{"compound": "(110) Au surface", "system": "4.3 Å slab", "method": "PBEsol", "E_surf [J/m^2]": 1.29, "lab value": "Au (fcc, Fm-3m): mean surface energy = 1.4 J/m²"}
{"compound": "(11-20) Ga2NAs surface", "space_group": "No. 160", "system": "3.6 Å slab", "method": "PBEsol", "conduction band minimum below the vacuum level [eV]": 3.45}
{"compound": "(110) CsCl-type ZnTi surface", "system": "8.8 Å slab", "method": "PET-MAD-S 1.6 (machine-learned potential)", "E_surf [J/m^2]": 2.02}
{"compound": "(001) IrTiSi2 surface", "space_group": "No. 11", "system": "12.0 Å slab", "method": "LDA", "D(E) averaged from about 0.2 eV below to about 0.2 eV above EF [states/eV per atom]": 0.558}
{"compound": "Zr2N", "space_group": "No. 136", "method": "r2SCAN", "D(E) averaged from about 0.2 eV below to about 0.2 eV above EF [states/eV per atom]": 0.446}
{"compound": "(11-20) rhombohedral NiSe surface", "system": "19.7 Å slab", "method": "PBE", "remark": "doubtful: it includes the strain energy of another functional's geometry", "E_surf [J/m^2]": 0.46}
{"compound": "zinc-blende GaN", "space_group": "F-43m", "system": "(110) surface, 9.5 Å film", "method": "LDA", "remark": "doubtful: it includes the strain energy of another functional's geometry", "E_surf [J/m^2]": 2.19}
{"compound": "CuPt", "space_group": "No. 187", "method": "PW91", "mean magnitude of the group velocity on the Fermi surface [10⁵ m/s]": 7.407}